{"compound": "Sn5Se4", "space_group": "P21/c", "method": "r²SCAN+rVV10", "density [g/cm³]": 5.82, "energy above competing phases [meV/atom]": 97, "cohesive energy [eV/atom]": 3.45}
{"compound": "Sr4Ta6O19", "space_group": "I23", "system": "gap: HSE06, wavelength: 589, thickness: 500", "method": "r²SCAN with independent particles and HSE06's gap, at 589 nm", "refractive index at 589 nm, if that lies below the direct gap": 2.03, "birefringence at 589 nm, if that lies below the direct gap": 0.000}
{"compound": "Heusler Co2NbAl", "space_group": "Fm-3m", "method": "r²SCAN+DMFT at 600 K with a fixed double counting", "resistivity's change with a tenth of the assumed scattering rate [%]": 30, "paramagnet's electronic thermal conductivity at 600 K by DMFT [W/(m K)]": 10.2}
{"compound": "chalcopyrite CuGaTe2", "space_group": "I-42d", "method": "HSE06", "least vertical distance from the electrons' band to the next, near its edge, in HSE06, up to 5 eV [eV]": 0.10}
{"compound": "LaMn2P2", "space_group": "I4/mmm", "system": "(001) surface", "method": "r2SCAN", "surface energy [J/m2]": 1.03}
{"compound": "LaMoN3", "space_group": "C2/c", "method": "r2SCAN", "volume [Å³/atom]": 16.3}
{"compound": "GdAlO3 perovskite", "space_group": "Pnma", "method": "HSE06, on the structure from r²SCAN", "electronic permittivity": 3.92}
{"compound": "InP3O9", "space_group": "Cc", "method": "HSE06", "lattice thermal conductivity in its best direction at 300 K by the Boltzmann equation in HSE06 [W/(m K)]": 1.55}
{"compound": "Mg2TeSe", "space_group": "R3m", "method": "r2SCAN", "lattice thermal conductivity along a at 300 K by the Boltzmann equation in r2SCAN [W/(m K)]": 14.13, "lattice thermal conductivity along b at 300 K by the Boltzmann equation in r2SCAN [W/(m K)]": 14.13, "lattice thermal conductivity along c at 300 K by the Boltzmann equation in r2SCAN [W/(m K)]": 11.33, "free path beyond which half of the heat is carried at 300 K by the Boltzmann equation in r2SCAN [nm]": 99.3, "mean lattice thermal conductivity with one isotope of each element at 300 K by the Boltzmann equation in r2SCAN [W/(m K)]": 14.01, "share of the heat-carrying phonons' scattering that is by four-phonon collisions at 300 K by the Boltzmann equation in r2SCAN [%]": 14.7}
{"compound": "Sr2Ge3O8", "space_group": "C2/m", "method": "r²SCANh", "electronic permittivity": 3.29, "lowest optical vibration at Γ [cm⁻¹]": 67, "highest vibration at Γ, with the longitudinal shift [cm⁻¹]": 753}
{"compound": "MgHgTe2", "space_group": "R3m", "method": "AMSET without the carriers' screening of phonons (r²SCAN's bands fitted to HSE06's, with spin-orbit coupling)", "Seebeck coefficient with 10¹⁹ electrons per cm³ at 900 K by AMSET [μV/K]": -151, "rate at which polar phonons scatter electrons in the pure crystal at 900 K [per ps]": 108.2, "share of polar phonons in the pure crystal's scattering of electrons at 900 K [%]": 95}
{"compound": "AgGaTeSe", "space_group": "I212121", "method": "r2SCAN", "electronic permittivity by r2SCAN": 8.82}